DFT results

tetragonal lithium cadmium iodide Li2CdI4 (P-42m), (001) biaxial strain, ε∥ = +2.4%, ε⊥ = 0
functional: DFT (LDA)
E(ε) − E(0): 3.631 meV/atom
mean in-plane stress (negative in compression): 0.678 GPa

monoclinic RbSnInBr4Cl2 (C2), ε_biax = -1.6% in the (001) plane
functional: PET-OMat-S (machine-learned potential)
E(ε) − E(0): 1.583 meV/atom
mean in-plane stress (negative in compression): -0.406 GPa